Simulation summary

Calculations on Ga2 Sr3 (P4/mbm) with r2SCAN meta-GGA yield an EFG Vzz (Ga) of -6.93 ×10²¹ V/m², an asymmetry parameter η of the Ga EFG tensor of 0.42, an absolute value of the nuclear quadrupole coupling constant of gallium of 28.7 MHz and a highest Ga NQR frequency of 14.7 MHz. Calculations on Ca1 Ir1 K3 O6 (R-3c) with r2SCAN meta-GGA yield an EFG Vzz (Ir) of 4.40 ×10²¹ V/m², an asymmetry parameter η of the Ir EFG tensor of 0.00, an absolute value of the nuclear quadrupole coupling constant of iridium of 86.7 MHz and a highest Ir NQR frequency of 43.4 MHz. Calculations on Al4 Ir1 Sr1 (Cmcm) with r2SCAN meta-GGA yield an EFG Vzz (Ir) of 6.88 ×10²¹ V/m² and an asymmetry parameter η of the Ir EFG tensor of 0.82. With r2SCAN meta-GGA, we obtain for Mg5Au2 (C2/c) an EFG Vzz (Au) of -11.3 ×10²¹ V/m², an asymmetry parameter η of the Au EFG tensor of 0.37, an absolute value of the nuclear quadrupole coupling constant of gold of 149 MHz and a highest Au NQR frequency of 76.3 MHz. With r2SCAN meta-GGA, we obtain for Al1 Pt2 Sr2 (Immm) an EFG Vzz (Pt) of -28.9 ×10²¹ V/m² and an asymmetry parameter η of the Pt EFG tensor of 0.64. With r2SCAN meta-GGA, we obtain for Au1 Ru2 Y3 (P4/mmm) an EFG Vzz (Au) of -15.2 ×10²¹ V/m² and an asymmetry parameter η of the Au EFG tensor of 0.00. Calculations on Au1 Ga1 La1 (P-6m2) with r2SCAN meta-GGA yield an EFG Vzz (Au) of 53.3 ×10²¹ V/m², an asymmetry parameter η of the Au EFG tensor of 0.00, an absolute value of the nuclear quadrupole coupling constant of gold of 705 MHz and a highest Au NQR frequency of 353 MHz. With r2SCAN+rVV10, we obtain for Au1 Sc1 Sn1 Te3 (P21/m) an EFG Vzz (Au) of 16.7 ×10²¹ V/m², an asymmetry parameter η of the Au EFG tensor of 0.66, an absolute value of the nuclear quadrupole coupling constant of gold of 221 MHz and a highest Au NQR frequency of 118 MHz.